Simulation summary

MgO (Fm-3m), As on O's site
functional: DD-RSH-CAM
closest arsenic–magnesium distance, charge state 0: 2.34 Å
Δr(As) from the lattice site, q = 0: 0.00 Å
closest arsenic–magnesium distance, charge state -1: 2.30 Å
Δr(As) from the lattice site, q = -1: 0.00 Å